Within r2SCAN, the (100) tetragonal Ca2GaPN4 surface (#82) is found to have an E_vac − E_VBM of 4.90 eV.
the (001) inverse spinel MgGa2O4 surface (#74) was studied in r2SCAN, where its E_vac − E_VBM equals 8.09 eV.
Within r2SCAN+rVV10, the (101) surface of K2SeCl4 (I4/mmm) is found to have an E_vac − E_VBM of 5.57 eV.
the (100) orthorhombic TlVO3 surface (#57) was studied in r2SCAN, where its E_vac − E_VBM equals 6.40 eV.
Within r2SCAN, the (30-1) surface of In4AlAs5 (C2) is found to have an E_vac − E_VBM of 5.21 eV.
the (0001) rhombohedral IrSiSe3 surface (#148) was studied in r2SCAN+rVV10, where its E_vac − E_VBM equals 5.42 eV.
the (001) orthorhombic Na2W2O7 surface (#64) was studied in r2SCAN, where its E_vac − E_VBM equals 7.03 eV.
Within r2SCAN+U+rVV10, the (110) tetragonal Ti2VO6 surface (#136) is found to have an E_vac − E_VBM of 6.16 eV.
Within r2SCAN, the (0001) surface of CsCo3O6 (P63/mcm) is found to have an E_vac − E_VBM of 2.64 eV.
Within r2SCAN, the (001) surface of Ca2CdO3 (Cmcm) is found to have an E_vac − E_VBM of 4.59 eV.
the (10-2) triclinic Cd2B2O5 surface (#2) was studied in r2SCAN, where its E_vac − E_VBM equals 6.20 eV.
the (001) orthorhombic Rb2ZnH4 surface (#62) was studied in r2SCAN, where its E_vac − E_VBM equals 4.24 eV.